Calculated properties

Formula & Symmetry & System & Theory & Remark & Result \\
\hline
SnTa2CGe2 & I-4m2 & - & DFT (PBE) & - & mean density of states in a window of roughly ±0.2 eV centred on E_F 0.608 states/eV per atom \\
AuAgBr2 & R3m & - & DFT (PBEsol) & - & density 6.790 g/cm^3; lattice parameter a 4.396 Å; mean distance between the bromine site and the 4 closest atoms 2.655 Å \\
ordered PtS0.5Te0.5 & - & isolated sheet & DFT-LDA & doubtful & vacuum work function 4.81 eV \\
ordered ZnS0.5Se0.5 & P-4m2 & biaxial ε_∥ = +3%, (100) plane & PET-MAD-S 1.6 (machine-learned potential) & - & total energy per atom referenced to zero strain 15.01 meV atom⁻¹; mean biaxial stress (tension positive) 3.693 GPa \\
In3AsSb2 & I4/mmm & biaxial ε_∥ = -4.5%, (001) plane & DFT (PBE) & - & volume per atom 26.4 Å^3/atom \\
ordered Sn0.2Si0.8 & R3m & - & DFT (PBEsol) & - & volume per atom 22.6 Å^3/atom \\
LiScFe2O4 & P4/mmm & - & DFT (PBE) & - & net magnetic moment μ 0.70 Bohr magnetons per atom \\
Ni2AgSn & Fm-3m & - & DFT (PBE) & - & mean density of states in a window of roughly ±0.2 eV centred on E_F 0.548 states/eV per atom; Fermi-surface average of v_F 6.334 10⁵ m/s \\